DFT results

[r2SCAN+rVV10] MgI2O6 (space group P2_1, No. 4): ΔHf = -1.04 eV atom⁻¹
[DFT (PBE)] W6Sr2P9 (space group P-62m, No. 189), no spin: average volume per atom = 18.2 Å^3/atom
[r2SCAN meta-GGA] Hf5Pt19 (space group P-62m), (11-20) surface: surface formation energy = 1.93 J m⁻²
[r2SCAN meta-GGA] ThNF (space group F-43m, No. 216): ΔHf = -3.04 eV atom⁻¹